LDA gives HfO<sub>16</sub>Ti<sub>6</sub>Zr (#1) (remark: doubtful: it includes the strain energy of another functional's geometry) a mixing enthalpy with respect to Cm HfTi<sub>3</sub>O<sub>8</sub> and Cm ZrTi<sub>3</sub>O<sub>8</sub> of -0.120 meV/atom.